Calculated properties

r2SCAN meta-GGA predicts that Sn4Ni5Zr4 (P-43m) has a bulk modulus K of 138 GPa. r2SCAN meta-GGA gives Sn2Hf11N10 (P6_3/mmc) an enthalpy of formation of -1.67 eV atom⁻¹. r2SCANh gives ZnCu23As7PoS32 (Cm) a computed band gap of 0.88 eV. HSE06 hybrid DFT predicts that β-YF3-type lutetium(III) fluoride has a computed band gap of 10.04 eV. r2SCAN meta-GGA gives MnZr2Ge2 (P4/mbm) a density of 7.06 g cm⁻³, a decomposition energy ΔEd (compound minus competing phases) of 73 meV per atom, a cohesion energy of 5.18 eV atom⁻¹ and a DOS at EF of 0.62 per eV per atom. r2SCAN meta-GGA predicts that SnRu2Sc (Fm-3m) has a shear elastic modulus of 90 GPa and a Young's modulus (Y) of 233 GPa. HSE06 hybrid DFT predicts that Ni3O4 (Cmmm) has a maximum magnetic moment on an individual atom of 1.69 Bohr magnetons, a magnetization of 0.00 T and a lowest energy among non-FM spin configurations, referenced to FM of -97 meV per magnetic atom. r2SCAN meta-GGA gives NbCo6Te3 (P6_3/m) a shear elastic modulus of 35 GPa and a Young's modulus (Y) of 90 GPa. r2SCAN meta-GGA predicts that v_{O}^× in In5La3O12 (Ia-3d) has a change in net magnetic moment per vacancy of 0.00 Bohr magnetons. HSE06, as a correction to r2SCAN+rVV10 gives the (101) surface plane of ordered Na0.5Li0.5GaTe2 (I-4) (against: water) (remark: from the mean of two faces 0.6 eV apart) an IP_HSE06 of 5.71 eV and a HSE06 electron affinity of 3.25 eV. r2SCAN meta-GGA gives SnCaF6 (R-3) a density of 3.33 g cm⁻³, a decomposition energy ΔEd (compound minus competing phases) of -90 meV per atom and a cohesion energy of 4.62 eV atom⁻¹. r2SCAN meta-GGA predicts that the (210) surface plane of ordered In0.25Al0.75P (Pmn2_1) has a γ_surf of 0.84 J/m^2.